With r²SCAN+rVV10, we obtain for the band of the symmetric C-H stretch of CH3 bonded to C (one mode per cell) at the reacting site before the step O-H* + O-Ru(EtCp)* → (O)2Ru* + EtCpH (earlier: Ru(EtCp)(dmpd) binds at O-H and loses dmpd as Hdmpd; dmpd = 2,4-dimethylpentadienyl) on SiO2 (amorphous, surface OH: 4.1 nm⁻²) (in-plane cell area of 1.5 nm²) (remark: not checked against measurements; one small patch, and a learned potential made the glass) a per-cell infrared absorption intensity for light polarized normal to the surface of 5.9 km/mol.